First-principles data

According to r²SCAN+U, Mn2FeSbO6 [P21/c] has a largest sphere-integrated spin magnetic moment of 4.20 Bohr magnetons and an energy change from the most favourable altermagnetic order to the most favourable competing order of -2.4 meV per magnetic atom.
At the r2SCAN level, tetragonal VCuF$_{6}$ [I4/mmm, No. 139] shows a largest sphere-integrated spin magnetic moment of 0.80 Bohr magnetons.
According to r2SCAN, ScVCu4Al2 [P4/mmm] has a largest sphere-integrated spin magnetic moment of 1.84 Bohr magnetons.
According to r²SCAN+U, tetragonal VCoMg$_{6}$O$_{8}$ [P4/mmm, No. 123] has a largest sphere-integrated spin magnetic moment of 2.56 Bohr magnetons.
According to r²SCAN+rVV10, hexagonal GdHI$_{2}$ [P6$_{3}$/mmc, No. 194] has a largest sphere-integrated spin magnetic moment of 6.89 Bohr magnetons.
According to r²SCAN+U, monoclinic NiCrO$_{4}$·H$_{2}$O [C2/c, No. 15] has a largest sphere-integrated spin magnetic moment of 1.67 Bohr magnetons, a splitting between spin-up and spin-down bands averaged over the top 1 eV of filled states of 0.050 eV, an avg. spin splitting (CBM to CBM + 1 eV) of 0.052 eV and an energy change from the most favourable altermagnetic order to the most favourable competing order of 1.7 meV per magnetic atom.
According to r2SCAN, tetragonal PdCoSc$_{2}$C [P4/mmm, No. 123] has a largest sphere-integrated spin magnetic moment of 1.02 Bohr magnetons.
At the r²SCAN+U+rVV10 level, monoclinic MnKFrCl$_{4}$ [P2$_{1}$/m, No. 11] shows a largest sphere-integrated spin magnetic moment of 4.27 Bohr magnetons.
At the r2SCAN level, tetragonal ZnFeMn$_{2}$C [P4/mmm, No. 123] shows a largest sphere-integrated spin magnetic moment of 2.96 Bohr magnetons.
At the r2SCAN level, tetragonal CuVSb [P4/nmm, No. 129] shows a largest sphere-integrated spin magnetic moment of 1.37 Bohr magnetons.
At the r2SCAN level, tetragonal Pt$_{9}$RuFe$_{2}$ [P4/mmm, No. 123] shows a largest sphere-integrated spin magnetic moment of 3.59 Bohr magnetons.
According to r2SCAN, tetragonal RhPdAgF$_{6}$ [P4$_{2}$nm, No. 102] has a largest sphere-integrated spin magnetic moment of 1.35 Bohr magnetons and an energy change from the most favourable altermagnetic order to the most favourable competing order of -9.2 meV per magnetic atom.
According to r2SCAN, FeGeAsO [Pmc21] has a largest sphere-integrated spin magnetic moment of 3.08 Bohr magnetons and an energy change from the most favourable altermagnetic order to the most favourable competing order of -176 meV per magnetic atom.
At the r2SCAN level, cubic CoMoTaTi [F$\bar{4}$3m, No. 216] shows a largest sphere-integrated spin magnetic moment of 1.14 Bohr magnetons.
At the r²SCAN+U level, monoclinic PuAcK$_{2}$O$_{6}$ [P2$_{1}$/c, No. 14] shows a largest sphere-integrated spin magnetic moment of 1.28 Bohr magnetons and an energy change from the most favourable altermagnetic order to the most favourable competing order of -4.1 meV per magnetic atom.
At the r2SCAN level, monoclinic TcPO$_{5}$ [C2/c, No. 15] shows a largest sphere-integrated spin magnetic moment of 0.55 Bohr magnetons and an energy change from the most favourable altermagnetic order to the most favourable competing order of -8.9 meV per magnetic atom.